Simulation summary

Q: What does TASK give for near-interface In_P in the pseudomorphic In0.5Ga0.5As/InP(001) heterostructure (2.1 Å deep in InP, measured from interface 1, 4-fold coordinated by In) (remark: one site in one model; shallow levels aren't counted)?
A: The stable charge state at the VBM of In0.5Ga0.5As is 1 e and the favored charge state under n-type-limit conditions, E_F = E_C of In0.5Ga0.5As is -1 e.